| formula | space group | method | remark | magnetic moment per atom [Bohr magnetons per atom] |
|---|---|---|---|---|
| Ti7O13 | P-1 | r²SCAN+U | the magnetic order is undecided | 0.1 |
| W6RuPt | Pm-3 | r2SCAN meta-GGA | - | 0.0 |
| Cs₂NiSe₁₆ | P4₂/nbc | r²SCAN+rVV10 | - | 0.0 |
| ordered Na₂.₇₅Li₀.₂₅AlF₆ | R3̄ | r2SCAN meta-GGA | - | 0.0 |